Within r2SCAN+rVV10, (001)-oriented polar orthorhombic ZrO<sub>2</sub> (space group Pca2_1) between short-circuited (110)-oriented molybdenum electrodes (8 cation planes thick, bcc Mo strained to fit the film, abrupt single-domain model, polarization counted from cubic fluorite, with 1 O added for each outermost cation at its top interface, polarized toward the top interface) (remark: not checked against measurements) is found to have a top-contact Schottky barrier for electrons minus that of the stoichiometric contact of 0.02 eV.

a T-phase (P4mm) BaTiO<sub>3</sub> (001) layer between two grounded Pt (001) contacts (17 cation planes, TiO<sub>2</sub>-terminated, fcc Pt strained to the film, abrupt single-domain model, Sn in place of all the outermost cations at the top interface, polarized toward the top interface) was studied in RPBE on r2SCAN+rVV10 geometries (remark: not checked against measurements; carriers spilled into the film in r2SCAN+rVV10, so barriers and fields reflect a pinned band edge, not the interface in the reference capacitor), where its top-contact Schottky barrier for electrons minus that of the stoichiometric contact equals 1.68 eV.

Within TASK on r2SCAN+rVV10 geometries, (001)-oriented polar orthorhombic ZrO<sub>2</sub> (space group Pca2_1) between short-circuited (110)-oriented tungsten electrodes (8 cation planes thick, bcc W strained to fit the film, abrupt single-domain model, polarization counted from cubic fluorite, with 1/2 O added for each outermost cation at its top interface, polarized away from the top interface) (remark: not checked against measurements) is found to have a top-contact Schottky barrier for electrons minus that of the stoichiometric contact of -0.07 eV.

Within LDA on r2SCAN+rVV10 geometries, a shorted Hf<sub>0.5</sub>Zr<sub>0.5</sub>O<sub>2</sub>-based FeCAP (Pca21 phase, (111) orientation) with Ir(111) electrodes (6 cation planes thick, ordered alloy, fcc Ir strained to fit the film, abrupt single-domain model, polarization counted from cubic fluorite, with 1 O removed for each outermost cation at its top interface, polarized away from the top interface) (remark: not checked against measurements) is found to have a top-contact Schottky barrier for electrons minus that of the stoichiometric contact of -0.44 eV.

Within TASK on r2SCAN+rVV10 geometries, a wurtzite AlN(0001) thin-film capacitor with its top and bottom Pt(111) electrodes shorted together (8 cation planes thick, fcc Pt strained to fit the film, abrupt single-domain model, with 1 N removed and 1 O added for each outermost cation at its top interface, polarized away from the top interface) (remark: not checked against measurements; an electrode reconstructed; an electrode reconstructed in the reference capacitor) is found to have a top-contact Schottky barrier for electrons minus that of the stoichiometric contact of -0.85 eV.

a shorted capacitor of polar (Pca21) ZrO2 (111) between Ru(0001) electrodes (6 cation planes thick, hcp Ru strained to fit the film, abrupt single-domain model, polarization counted from cubic fluorite, with 1/2 O added and 1/2 H added for each outermost cation at its top interface, polarized away from the top interface) was studied in PBEsol on r2SCAN+rVV10 geometries (remark: not checked against measurements), where its top-contact Schottky barrier for electrons minus that of the stoichiometric contact equals 0.29 eV.

Within PBEsol on r2SCAN+rVV10 geometries, a shorted capacitor of polar (Pca21) HfO2 (001) between Mo(110) electrodes (8 cation planes thick, bcc Mo strained to fit the film, abrupt single-domain model, polarization counted from cubic fluorite, with 1/2 O added and 1/2 H added for each outermost cation at its top interface, polarized toward the top interface) (remark: not checked against measurements) is found to have a top-contact Schottky barrier for electrons minus that of the stoichiometric contact of -0.59 eV.

(001)-oriented polar orthorhombic Hf<sub>0.5</sub>Zr<sub>0.5</sub>O<sub>2</sub> (space group Pca2_1) between short-circuited (110)-oriented tungsten electrodes (8 cation planes thick, ordered alloy, bcc W strained to fit the film, single domain, polarization counted from cubic fluorite, with Ge in place of all the outermost cations at its top interface, polarized away from the top interface) was studied in RPBE on r2SCAN+rVV10 geometries (remark: not checked against measurements; an interface reacted), where its top-contact Schottky barrier for electrons minus that of the stoichiometric contact equals 1.08 eV.